LDA gives a neutral Sc-on-Ni antisite defect in MgScNi4 (F-43m) (24-atom host supercell, chemical potentials taken from the elemental phases) (remark: doubtful: it includes the strain energy of another functional's geometry) an E_f of 0.53 eV.

r²SCAN predicts that a neutral vacancy on the As sublattice in In3AsSb2 (P1) (36-atom host supercell, chemical potentials taken from the elemental phases) (remark: doubtful: it includes the strain energy of another functional's geometry) has an E_f of 0.23 eV.

PBEsol gives a neutral vacancy on the Cu sublattice (site 6 of 7) in MnCu14Zn (Amm2) (48-atom host supercell, chemical potentials taken from the elemental phases) an E_f of 1.34 eV.

r²SCAN predicts that a neutral vacancy on the Y sublattice in YGaF6 (Fm-3m) (32-atom host supercell, chemical potentials taken from the elemental phases) has an E_f of 22.16 eV.

PET-OMat-S (machine-learned potential) predicts that a neutral vacancy on the Al sublattice (next to 8 Al and 4 Ga) in Ga5Al7 (C2/m) (supercell of 36 atoms, under aluminum-rich conditions) has an E_f of 0.15 eV.

PBEsol gives the neutral Ca self-interstitial in CaMg8Al4 (C2/m) (26-atom host supercell, chemical potentials taken from the elemental phases) an E_f of 1.77 eV.

PBEsol+D3 gives a neutral Ga-on-In antisite defect (site 1 of 5) in In5Ga2PSb6 (Cm) (42-atom host supercell, chemical potentials taken from the elemental phases) (remark: doubtful: it includes the strain energy of another functional's geometry) an E_f of -0.08 eV.

r²SCAN gives a neutral Si-on-Rh antisite defect in Ti2RhSi2 (P4/mbm) (30-atom host supercell, chemical potentials taken from the elemental phases) an E_f of 2.77 eV.

PBEsol predicts that the neutral Pd self-interstitial in MnPt4PdAs (P4/mmm) (28-atom host supercell, chemical potentials taken from the elemental phases) has an E_f of 1.44 eV.

MS1 predicts that a neutral H interstitial in Ag8P (I4/mmm) (27-atom cell, Ag-rich) (remark: doubtful: it includes the strain energy of another functional's geometry) has an E_f of 0.76 eV.

SevenNet-l3i5 (machine-learned potential) gives a neutral vacancy on the Hg sublattice (site 2 of 10) in Hg10SSeTe8 (P1) (40-atom host supercell, chemical potentials taken from the elemental phases) an E_f of 0.60 eV.

r²SCAN+D4 gives the neutral H interstitial in Zn3STe2 (P63mc) (36-atom host supercell, chemical potentials taken from the elemental phases) (remark: doubtful: it includes the strain energy of another functional's geometry) an E_f of 1.42 eV.

r²SCAN+rVV10 predicts that a neutral vacancy on the P sublattice (next to 2 Al and 2 Ga) in Ga4Al2N3P3 (P2) (24-atom host supercell, chemical potentials taken from the elemental phases) has an E_f of 1.64 eV.

MACE-MPA-0 (machine-learned potential) gives a neutral Ga-on-Al antisite (site 1 of 3) in GaAl5 (P-3m1) (24-atom cell, Ga-rich) an E_f of 0.07 eV.

WC gives the neutral B interstitial in Ca3Zn (Cmcm) (supercell of 24 atoms, under calcium-rich conditions) (remark: doubtful: it includes the strain energy of another functional's geometry) an E_f of 0.72 eV.

optB88-vdW gives a neutral vacancy on the Hf sublattice in HfNbCSn (P-3m1) (32-atom host supercell, chemical potentials taken from the elemental phases) (remark: doubtful: it includes the strain energy of another functional's geometry) an E_f of 3.66 eV.

PBEsol gives a neutral P-on-Al antisite defect in Ga2AlBP4 (P3m1) (32-atom host supercell, chemical potentials taken from the elemental phases) (remark: doubtful) an E_f of 2.22 eV.

HSE06 predicts that a neutral vacancy on the Au sublattice (site 1 of 2) in Ba8RhAu4 (R-3m) (26-atom host supercell, chemical potentials taken from the elemental phases) (remark: doubtful: it includes the strain energy of another functional's geometry) has an E_f of 0.77 eV.

PBEsol predicts that a neutral vacancy on the Zr sublattice in ZrTa2 (Fd-3m) (supercell of 24 atoms, under tantalum-rich conditions) has an E_f of 4.71 eV.

r²SCAN+rVV10 gives the neutral Pt self-interstitial in PtPd3Se8 (C2/m) (36-atom host supercell, chemical potentials taken from the elemental phases) an E_f of 0.28 eV.

PBEsol gives a neutral vacancy on the C sublattice in Si5CGe4 (I-4) (40-atom host supercell, chemical potentials taken from the elemental phases) an E_f of 1.87 eV.

rMS-RPBEl gives the neutral Sc self-interstitial in Sc5Pd2As (Fmmm) (32-atom host supercell, chemical potentials taken from the elemental phases) (remark: doubtful: it includes the strain energy of another functional's geometry) an E_f of 3.54 eV.

LDA gives a neutral Se vacancy in TiSnS2Se2 (P-3m1) (54-atom cell, from the pure elements) an E_f of 0.84 eV.

PET-MAD-S 1.6 (machine-learned potential) predicts that a neutral vacancy on the Y sublattice (site 2 of 2) in Y3RhPd2In2Sn (Cm) (27-atom host supercell, chemical potentials taken from the elemental phases) has an E_f of 3.47 eV.

PBEsol gives a neutral vacancy on the Ni sublattice in V2FeNiSn2 (I-42d) (24-atom host supercell, chemical potentials taken from the elemental phases) an E_f of 1.89 eV.

PET-OMat-S (machine-learned potential) gives the neutral La self-interstitial in LaInF6 (Fm-3m) (32-atom host supercell, chemical potentials taken from the elemental phases) an E_f of -0.77 eV.

r²SCAN+D3(BJ) predicts that a neutral Ba vacancy in BaTiV2O8 (C2/m) (48-atom cell, from the pure elements) has an E_f of 12.15 eV.

PET-MAD-S 1.6 (machine-learned potential) predicts that a neutral vacancy on the W sublattice in Rb2WClBr5 (I4mm) (36-atom host supercell, chemical potentials taken from the elemental phases) has an E_f of 2.10 eV.

PBEsol gives a neutral Sn vacancy (site 2 of 2) in Pt12GaSn3 (P4/mmm) (32-atom cell, from the pure elements) an E_f of 2.97 eV.

HSE06 gives a neutral Rh-on-Fe antisite defect in Fe2RhPd (P4/mmm) (32-atom host supercell, chemical potentials taken from the elemental phases) (remark: doubtful: it includes the strain energy of another functional's geometry) an E_f of 0.19 eV.

r²SCAN+SOC predicts that a neutral Ba-on-Ag antisite (site 2 of 3) in Ba2Ag4Sn3Bi (P-4m2) (30-atom cell, from the pure elements) (remark: doubtful: it includes the strain energy of another functional's geometry) has an E_f of 0.90 eV.

r²SCAN gives a neutral vacancy on the Sb sublattice in Ca2MgSbBi (Cmc21) (30-atom host supercell, chemical potentials taken from the elemental phases) an E_f of 3.96 eV.